Calculations on a Si dangling bond (backed by two Si and one Ge, a centre of the Pb family) near the interface of SiO2 on Si0.5Ge0.5(001) strained to the silicon lattice (0.9 Å into the Si0.5Ge0.5 from interface 1, total charge 0, reaction: Si• + NH3 → Si-NH2 + H) with RPBE (remark: one path at one site in one model; the bonds that change differ from those named; the released atom ends up bonded, not free; may include a change elsewhere in the stack; the products have a lower arrangement; not checked against measurements) yield an EFS − E(DB⁰) − E(NH3, gas) of 0.74 eV.
Calculations on a Ge DB (Si3≡Ge•) near the relaxed-Si0.75Ge0.25(001)/SiO2 interface (0.5 Å into the Si0.75Ge0.25 from interface 2, total charge 0, reaction: Ge• + NH3 → Ge-NH2 + H) with RPBE (remark: one path at one site in one model; the bonds that change differ from those named; the released atom ends up bonded, not free; the products have a lower arrangement; not checked against measurements) yield an EFS − E(DB⁰) − E(NH3, gas) of 1.80 eV.